DFT results

According to HSE06 ΔSCF on r2SCAN+rVV10 geometries, a Sn atom (in C6H18N3Sn; bonded to 3 N, and to 2 O of the surface) of the adsorbed product of the step O-H* + Sn(NMe2)4 → O-Sn(NMe2)3* + HNMe2 on hydroxylated wurtzite-phase ZnO(101̄0) carrying 3.0 terminal and 3.0 bridging OH with 3.0 co-adsorbed H₂O per nm² (coverage 0.75 per nm²) (remark: its lab check passed, but had no case like this; its calibration, in a metal, may not carry over; the product may have lower forms) has a BE(Sn 3d5/2) relative to E_vac of the surface prior to adsorption (single-line experimental calibration) of 491.21 eV. At the PBEsol ΔSCF on HSE06 geometries level, an added Sn atom (bonded to 6 O at 2.01 to 2.14 Å; 3.0 Å into the amorphous InGaZnO4 from the interface) at Sn on Ga's site with added F (charge 0; 2.8 Å into the amorphous InGaZnO4 from the interface) in a stack of bilayer of a-Al₂O₃ on top of a-InGaZnO₄ (remark: atoms' shifts narrowly missed their lab check; one small model of the interface; includes a wider rearrangement of the stack) shows a Sn 3d5/2 photoelectron binding energy Eb (from the a-InGaZnO₄ valence-band top, scale anchored to one experimental line) of 484.89 eV. At the r2SCAN ΔSCF on r2SCAN+rVV10 geometries level, a Sn atom (in C6H18N3Sn; bonded to 3 N, and to 2 Al of the surface) of reacted Sn(NMe2)4 (split into C6H18N3Sn (on Al) and C2H6N (on Al)) on pristine Al(111) (coverage 0.91 per nm²) (remark: its lab check passed, but had no case like this; its calibration, in a metal, may not carry over; other products may be lower) shows a Sn 3d5/2 core-level binding energy relative to EF (calibrated against one experimental peak) of 485.00 eV. According to r2SCAN ΔSCF on r2SCAN+rVV10 geometries, a surface Sn atom (bonded to 5 O, and to O of the adsorbate; 1.9 Å below the adsorbate-free surface's top heavy atom) beside reacted MoO2Cl2 (turned into Cl2FMoO2 (with F from the slab, on F and Sn)) on fluorinated rutile SnO2(110), with 4.7 terminal F and 4.7 bridging F per nm² (coverage 0.78 per nm²) (remark: its lab check passed, but had no case like this; its calibration, in a metal, may not carry over; other products may be lower) has a BE(Sn 3d5/2) relative to E_vac of the surface prior to adsorption (single-line experimental calibration) of 494.44 eV. According to HSE06 ΔSCF on r2SCAN+rVV10 geometries, a Sn atom (in C6H18N3Sn; bonded to 3 N, and to Si of the surface) of the adsorbed product of the step Si-H* + Sn(NMe2)4 → Si-Sn(NMe2)3* + HNMe2 on Si0.5Ge0.5(100)-(2×1), with one H on each dimer atom (coverage 0.82 per nm²) (remark: its lab check passed, but had no case like this; one random arrangement of the alloy; its calibration, in a metal, may not carry over; the product may have lower forms) has a BE(Sn 3d5/2) relative to E_vac of the surface prior to adsorption (single-line experimental calibration) of 490.21 eV. At the r2SCAN ΔSCF on r2SCAN+rVV10 geometries level, a Sn atom (bonded to 4 N) of intact adsorbed Sn(NMe2)4 on Si(100)-(2×1):F with F–Si–Si–F dimers (coverage 0.85 per nm²) (remark: its lab check passed, but had no case like this; its calibration, in a metal, may not carry over; at best metastable, as a reacted form is lower; less sure, as electrons probably drifted into a level that the hole pulls down) shows a BE(Sn 3d5/2) relative to E_vac of the surface prior to adsorption (single-line experimental calibration) of 492.84 eV.